Calculated properties

| Formula | System | Method | Remark | ⁶⁷Zn quadrupole coupling constant (C_Q) [MHz] |
|---|---|---|---|---|
| amorphous InGaZnO4 of low density (4.75 g/cm³) | Zn atom (bonded to 4 O; 3.91 Å from the defect) at an O vacancy holding one H (charge -1; as H on metal; the missing O was bonded to 1 In, 1 Ga and 1 Zn; nearest metals Zn at 1.6 Å, Ga at 2.0 Å, In at 2.5 Å, Ga at 3.2 Å and Zn at 3.7 Å) | HSE06 on r²SCAN geometries | such values missed their lab check; a learned potential made the glass; metals trap two of the electrons, and in HSE06 such forms are almost never as stable as charge +1 | 21.4 |